Calculated properties

tetragonal Hf-Pd-Cu compound HfPd14Cu (P4/mmm)
functional: DFT-r2SCAN
volume: 15.0 Å³ per atom

tetragonal tantalum palladium arsenide (TaPd5As) (P4/mmm)
functional: DFT-r2SCAN
colour CIELAB (L*): 80
colour CIELAB (a*): 3
colour CIELAB (b*): 1
colour CIELAB (C*): 3

rhombohedral Sc-Ru-In-Ga compound Sc4RuInGa2 (R-3m)
functional: DFT-r2SCAN
states at the Fermi level: 0.40 per eV per atom

monoclinic C8H6Br2Cu2N4 (P2_1/c)
functional: r2SCAN+rVV10
electron mass (at 17° from c): 2.6 m_e
electron mass (at 17° from the normal to the bc plane): 5.9 m_e
electron mass (along b): 9.0 m_e

In5Se5Br (Pmn21)
functional: r2SCAN+rVV10
elastic constant (C44): 15.6 GPa
elastic constant (C55): 25.1 GPa
elastic constant (C66): 20.7 GPa

trigonal La-In-Ga compound LaInGa (P3m1)
functional: DFT-r2SCAN
unscreened plasma energy of free electrons: 3.51 eV
least unscreened plasma energy over polarisations: 3.42 eV
lowest plasmon: 12.26 eV
sunlight absorbed by an opaque piece: 50 %
daylight through a 10 nm film: 27 %
width of hyperbolic range: 0.00 eV

K2TbYTe4 (P2/m)
functional: r2SCAN+rVV10
electron density of states mass: 1.3 m_e
effective density of conduction states at 300 K: 3.8e+19 per cm³
distance to the next conduction band: 0.00 eV
hole mass: 0.52 m_e
hole density of states mass: 1.0 m_e
effective density of valence states at 300 K: 2.6e+19 per cm³

monoclinic sodium aluminum selenide (Na3AlSe3) (P2_1/c)
functional: r2SCAN+rVV10
electron density of states mass: 0.25 m_e
effective density of conduction states at 300 K: 3.2e+18 per cm³
distance to the next conduction band: 1.02 eV
hole mass: 2.3 m_e
hole density of states mass: 3.8 m_e
effective density of valence states at 300 K: 1.9e+20 per cm³

tetragonal protactinium plutonium selenide (PaPuSe4) (P4/mmm)
functional: r2SCAN+rVV10
net magnetic moment: 0.83 μB per atom

triclinic Y-Fe-Sn compound Y3Fe2Sn4 (P-1)
functional: DFT-r2SCAN
elastic constant (C11): 130 GPa
elastic constant (C12): 69.0 GPa
elastic constant (C13): 35.1 GPa
elastic constant (C22): 103 GPa
elastic constant (C23): 34.1 GPa
elastic constant (C33): 160 GPa

tetragonal plutonium boride (PuB4) (P4/mbm)
functional: DFT-r2SCAN
remark: metallic, and in good metals electrons carry most of the heat
bulk over shear modulus: 1.06
longitudinal sound speed: 6.59 km/s
transverse sound speed: 4.26 km/s
mean sound speed: 4.68 km/s
Debye temperature: 642 K
minimum lattice thermal conductivity: 1.8 W/(m K)

tetragonal Rh-Pd compound RhPd5 (P4/mmm)
functional: DFT-r2SCAN
states at the Fermi level: 1.13 per eV per atom

monoclinic Ru-Ir compound Ru5Ir (Cm)
functional: DFT-r2SCAN
mean Bader basin volume (Ru): 13.3 Å³
mean Bader basin volume (Ir): 15.1 Å³

trigonal sodium barium terbium chloride (NaBaTbCl6) (P-31c)
functional: r2SCAN+rVV10 shifted to the HSE06 gap
remark: 4f levels left out
onset of direct absorption at 1 per μm: 6.81 eV
computed onset above band gap: 0.09 eV
onset of direct absorption at 10 per μm: 6.93 eV
direct absorption at 589 nm: 0.00 per μm
efficiency of an ideal solar cell 0.5 μm thick by direct absorption: 0.0 %

orthorhombic Hf2MoO4(PO4)2 (Pbcn)
functional: DFT-r2SCAN
quadrupole coupling size (Mo): 0.797 MHz
highest NQR line (Mo): 0.231 MHz
field gradient Vzz (P): 0.47 ×10²¹ V/m²
field gradient's asymmetry (P): 0.79

orthorhombic lanthanum bismuth aluminum oxide (LaBiAl2O6) (Imm2)
functional: DFT-r2SCAN
hole mass (along b): 1.4 m_e
hole mass (along c): 1.9 m_e
hole mass (along a): 1.9 m_e